r²SCAN+D3(BJ) predicts that Cu₈LiZn₅ in C2/m (remark: doubtful: it includes the strain energy of another functional's geometry) has a ΔEf of -0.09 eV atom⁻¹. mTASK gives a free-standing 2D crystal of Hf₅S₈Se₂ in C2/m (thickness of 2 layers) a conduction band minimum below the vacuum level of 4.52 eV. HSEsol gives Pb on the Ga site (Pb(Ga)) (next to 6 Ga and 6 Ta) in Ta₃MoGa₂C₂ in P3m1 (1 of 8 replaced) an average DOS within approximately ±0.4 eV of the Fermi level of 0.329 states/eV per atom. MACE-MPA-0+D3(BJ) (machine-learned potential) predicts that Ti on the Ge site (Ti(Ge)) in wurtzite-derived MgGeN₂ (1 of 8 replaced) has a ΔE_sub of -2.30 eV. optB88-vdW gives a neutral Pd-on-In antisite in Sc4RhPd2In in R-3m (32-atom cell) an average DOS within approximately ±0.4 eV of the Fermi level of 0.689 states/eV per atom. HSE predicts that CsH₂AsO₄ in Fdd2 has a calculated band gap of 6.00 eV. HISS predicts that double perovskite Ca₂FeOsO₆ has a largest atomic spin magnetic moment of 4.229 μ_B. GGA-PBEsol predicts that Ra2BiSb3O12 in C2 (remark: doubtful) has a reciprocal of the direction-averaged inverse hole effective mass of 3.046 mₑ. r²SCAN predicts that Bi on the Ta site (Bi(Ta)) in Ba₃Ta₄O₁₂ in Im3̄m (1 of 8 replaced) has an average DOS within approximately ±0.4 eV of the Fermi level of 0.094 states/eV per atom. GGA-PBEsol gives a neutral Zn-on-Mg antisite in MgPd5Zn2 in I4/mmm (32-atom cell) an average DOS within approximately ±0.4 eV of the Fermi level of 0.310 states/eV per atom. HSE predicts that a (100) film of Au3SbBi2 (about 14 Å thick ({11-20} on the underlying hexagonal axes), with Pb for the outermost Bi) has a calculated band gap of 0.00 eV. HISS gives Al on the In site (Al(In)) in double perovskite Ca₂OsInO₆ (1 of 4 replaced) (remark: not the ground state) a calculated maximum gap around the Fermi energy of 2.987 eV, a calculated HOMO-LUMO gap of 2.987 eV, a total spin magnetic moment of the cell of 12 μ_B and a largest atomic spin magnetic moment of 1.756 μ_B. GGA-PBEsol predicts that ScTi₃ (001) in Pmmn (film thickness 20.9 Å) has an average DOS within approximately ±0.2 eV of the Fermi level of 1.265 states/eV per atom. GGA-PBEsol predicts that a neutral Ta vacancy (V(Ta)) in TaNb₂Si₂ in P4/mbm (pure-element reservoirs, 30-atom supercell) has an energy of formation of 2.27 eV. HSE gives NiGaO₃ (001) in R3̄ (film thickness 8.8 Å) a magnetization M of 0.20 μB/atom. GGA-PBEsol gives W substituting for Hf in HfO2 in P42/nmc (25% W) a total spin magnetic moment of the cell of 2 μ_B and a largest atomic spin magnetic moment of 1.080 μ_B. optB88-vdW gives face-centered cubic Rh (001) (film thickness 5.7 Å) an average DOS within approximately ±0.2 eV of the Fermi level of 1.534 states/eV per atom. r²SCAN gives As on the Hg site (As(Hg)) in hexagonal HgO (1 of 12 replaced) (remark: doubtful: it includes the strain energy of another functional's geometry) a ΔE_sub of -0.57 eV. optB88-vdW predicts that Zr on the Hf site (Zr(Hf)) in Mg₂Hf₂Pt₃ in R3̄m (1 of 8 replaced) (remark: doubtful: it includes the strain energy of another functional's geometry) has a ΔE_sub of 0.26 eV. r²SCAN gives Rh₂NiZn₃ (101̄0) in P3̄m1 (film thickness 7.2 Å) a γ_surf of 2.06 J m-2. sX-LDA gives a neutral Se vacancy (V(Se)) (site 2 of 4) in SnPt₃S₄Se₄ in P3m1 (simulation box of 36 atoms) a calculated HOMO-LUMO gap of 0.140 eV. BEEF-vdW predicts that La₈Ir₅Ni in I4̄ has an average DOS within approximately ±0.4 eV of the Fermi level of 0.569 states/eV per atom. HISS gives Cd₅SSeTe₃ (010) in Cm (film thickness 4.4 Å) a conduction band minimum below the vacuum level of 3.25 eV. SevenNet-0 (machine-learned potential) gives a neutral Al vacancy in TiCoNi2Al4 in P4/mmm (32-atom cell, from the pure elements) an energy of formation of 1.71 eV.